Simulation summary

Compound  Space group  Functional  Remark  ΔH_f [eV atom⁻¹]
Ba3SrMn2O6 (barium strontium manganese oxide)  C2  r²SCAN  -  -2.60
In4N2AsSb  P3m1  LAK  -  0.04
Ti2MoCoIr2Si3  Amm2  GGA-PBEsol  -  -0.83
InAl2As3 (indium aluminum arsenide)  Cc  AM05  -  -0.33
Mg5HgS4Se2  P3m1  r²SCAN  -  -1.35
TaZnAl2 intermetallic  P4/mmm  MS2  -  -0.17
CsLiZnS2 (cesium lithium zinc sulfide)  I-4m2  GGA-PBEsol  -  -1.17
CaPdCuGa2 intermetallic  I-4m2  GGA-PBEsol  -  -0.50
Ni2In intermetallic  Pnma  GGA-PBEsol  -  -0.08
Cr2As (chromium arsenide)  Fm-3m  GGA-PBEsol  not the ground state  0.33
MgHg4Zn3Te8 (magnesium mercury zinc telluride)  P3m1  GGA-PBEsol  -  -0.30
Lu4FeZn3  P4/mmm  GGA-PBEsol  -  -0.24